First-principles data

a free-standing (101) film of 5 cation layers cut from tetragonal (P42/nmc) Hf0.5Zr0.5O2, indexed on a 3.6 × 3.6 × 5.2 Å cell, Hf and Zr in alternate planes, with 4 H2O taken up on each face per 45 Å² cell
functional: r2SCAN on r2SCAN+rVV10 geometries
remark: not checked against measurements; it may have no barrier to the lower form; sensitive to the arrangement of H; only metastable
abs(E_vac(top face) − E_vac(bottom face)): 0.03 eV

m-ZrO2 (011) slab in vacuum (P21/c, 8 cation layers), 1 NH3 adsorbed on each surface per 38 Å² cell
functional: LDA on r2SCAN+rVV10 geometries
remark: not checked against measurements; sensitive to the arrangement of H
abs(E_vac(top face) − E_vac(bottom face)): 0.01 eV